formula & symmetry & method & C44 [GPa] & Poisson's ratio (Voigt–Reuss–Hill average) & longitudinal wave speed cL in a polycrystal [km s⁻¹] & polycrystalline shear wave velocity [km s⁻¹] & Debye temperature from elastic constants [K] \\
\hline
NbPtCu & P-6m2 & MACE-MPA-0 (machine-learned potential) & 34.38 & 0.360 & 4.967 & 2.326 & 314.7 \\
Pt2NiCu9 & P-3m1 & SevenNet-0 (machine-learned potential) & 37.46 & 0.372 & 4.346 & 1.962 & 284.2 \\
Fe5Ir4 & I4/mmm & MACE-MPA-0 (machine-learned potential) & 145.7 & 0.273 & 4.764 & 2.662 & 374.6 \\
MgLaPt2Al2 & P-3m1 & MACE-MPA-0 (machine-learned potential) & 26.98 & 0.321 & 3.958 & 2.034 & 249.7 \\
Sr4PbS5 & I4/mmm & PET-MAD-S 1.6 (machine-learned potential) & 25.75 & 0.237 & 4.787 & 2.810 & 307.4 \\
TlCdCrCl6 & P312 & MACE-MPA-0 (machine-learned potential) & 4.68 & 0.312 & 2.521 & 1.317 & 140.4 \\
Cd3SSeTe & P63mc & PET-OMAD-S (machine-learned potential) & 8.44 & 0.381 & 3.444 & 1.512 & 165.7 \\
Zr4NbGa3 & I4/mcm & MACE-MPA-0 (machine-learned potential) & 35.12 & 0.292 & 4.918 & 2.665 & 330.6 \\